Computed values

formula	space group	case	method	remark	result
Ag2SnTe2Se	Cmc21	holes	HSE06+SOC	-	Seebeck coefficient at 300 K (doping 1e+18 per cm³) 453 μV/K; Seebeck coefficient at 300 K (doping 1e+19 per cm³) 269 μV/K; Seebeck coefficient at 300 K (doping 1e+20 per cm³) 135 μV/K; Seebeck coefficient at 300 K (doping 1e+21 per cm³) 42 μV/K
SrLaAgTe2S	Cmcm, no. 63	electron carriers	HSE06+SOC	-	Seebeck coefficient at 300 K (doping 1e+18 per cm³) -426 μV/K; Seebeck coefficient at 300 K (doping 1e+19 per cm³) -232 μV/K; Seebeck coefficient at 300 K (doping 1e+20 per cm³) -79 μV/K; Seebeck coefficient at 300 K (doping 1e+21 per cm³) -25 μV/K
AuScSnTe3	P21/m, no. 11	electron carriers	HSE06+SOC	-	Seebeck coefficient at 300 K (doping 1e+18 per cm³) -478 μV/K; Seebeck coefficient at 300 K (doping 1e+19 per cm³) -285 μV/K; Seebeck coefficient at 300 K (doping 1e+20 per cm³) -131 μV/K; Seebeck coefficient at 300 K (doping 1e+21 per cm³) -52 μV/K
CaSnN2	R-3m, no. 166	electron carriers	r2SCAN+SOC	-	Seebeck coefficient at 300 K (doping 1e+18 per cm³) -290 μV/K; Seebeck coefficient at 300 K (doping 1e+19 per cm³) -118 μV/K; Seebeck coefficient at 300 K (doping 1e+20 per cm³) -31 μV/K
Cu2Ga2Se3S	C2, no. 5	electron carriers	HSE06+SOC	-	Seebeck coefficient at 300 K (doping 1e+18 per cm³) -241 μV/K; Seebeck coefficient at 300 K (doping 1e+19 per cm³) -87 μV/K; Seebeck coefficient at 300 K (doping 1e+20 per cm³) -24 μV/K
YS2	C2/m	holes	HSE06+SOC	-	Seebeck coefficient at 300 K (doping 1e+18 per cm³) 599 μV/K; Seebeck coefficient at 300 K (doping 1e+19 per cm³) 402 μV/K; Seebeck coefficient at 300 K (doping 1e+20 per cm³) 209 μV/K; Seebeck coefficient at 300 K (doping 1e+21 per cm³) 78 μV/K
CdZn3Se4	Amm2	holes	r2SCAN+SOC	-	Seebeck coefficient at 300 K (doping 1e+18 per cm³) 467 μV/K; Seebeck coefficient at 300 K (doping 1e+19 per cm³) 280 μV/K; Seebeck coefficient at 300 K (doping 1e+20 per cm³) 134 μV/K; Seebeck coefficient at 300 K (doping 1e+21 per cm³) 47 μV/K
AgAsSe2	R-3m	electrons	r2SCAN+SOC	The undoped crystal's own electrons and holes change the coefficient by 10 μV/K or more up to 10¹⁹ per cm³ at 300 K, up to 10²⁰ at 600 K and up to 10²⁰ at 900 K, and the second set's often at heavier doping and lower temperature too. Those values hang on the gap, and on giving electrons and holes the same relaxation time. r2SCAN usually makes a gap too narrow. HSE06 gives these bands a gap of 0.36 eV	Seebeck coefficient at 300 K (doping 1e+18 per cm³) -82 μV/K; Seebeck coefficient at 300 K (doping 1e+19 per cm³) -236 μV/K; Seebeck coefficient at 300 K (doping 1e+20 per cm³) -131 μV/K; Seebeck coefficient at 300 K (doping 1e+21 per cm³) -39 μV/K
Cu2HgSnTe2S2	C2	holes	r2SCAN+SOC	The undoped crystal's own electrons and holes change the coefficient by 10 μV/K or more up to 10¹⁹ per cm³ at 300 K, up to 10²⁰ at 600 K and up to 10²⁰ at 900 K, and the second set's often at heavier doping and lower temperature too. Those values, of which some even have their sign reversed, hang on the gap, and on giving electrons and holes the same relaxation time. r2SCAN usually makes a gap too narrow. HSE06 gives these bands a gap of 0.51 eV	Seebeck coefficient at 300 K (doping 1e+18 per cm³) -43 μV/K; Seebeck coefficient at 300 K (doping 1e+19 per cm³) 205 μV/K; Seebeck coefficient at 300 K (doping 1e+20 per cm³) 135 μV/K; Seebeck coefficient at 300 K (doping 1e+21 per cm³) 61 μV/K
LiSrN	P42/mmc	electrons	r2SCAN+SOC	The undoped crystal's own electrons and holes change the coefficient by 10 μV/K or more up to 10¹⁸ per cm³ at 900 K, and the second set's often at heavier doping and lower temperature too. Those values hang on the gap, and on giving electrons and holes the same relaxation time. r2SCAN usually makes a gap too narrow. HSE06 gives these bands a gap of 1.14 eV	Seebeck coefficient at 300 K (doping 1e+18 per cm³) -330 μV/K; Seebeck coefficient at 300 K (doping 1e+19 per cm³) -149 μV/K; Seebeck coefficient at 300 K (doping 1e+20 per cm³) -41 μV/K
HfTiO4	Cmmm, no. 65	holes	HSE06+SOC	-	Seebeck coefficient at 300 K (doping 1e+18 per cm³) 578 μV/K; Seebeck coefficient at 300 K (doping 1e+19 per cm³) 380 μV/K; Seebeck coefficient at 300 K (doping 1e+20 per cm³) 190 μV/K; Seebeck coefficient at 300 K (doping 1e+21 per cm³) 55 μV/K
trigonal ErH3	-	electron carriers	r2SCAN+SOC	The undoped crystal's own electrons and holes change the coefficient by 10 μV/K or more up to 10¹⁹ per cm³ at 300 K, up to 10²⁰ at 600 K and up to 10²⁰ at 900 K, and the second set's often at heavier doping and lower temperature too. Those values, of which some even have their sign reversed, hang on the gap, and on giving electrons and holes the same relaxation time. r2SCAN can close a real gap. In the DFT code and without spin-orbit coupling, HSE06 gives these bands a gap of 0.15 eV	Seebeck coefficient at 300 K (doping 1e+18 per cm³) 4 μV/K; Seebeck coefficient at 300 K (doping 1e+19 per cm³) -18 μV/K; Seebeck coefficient at 300 K (doping 1e+20 per cm³) -56 μV/K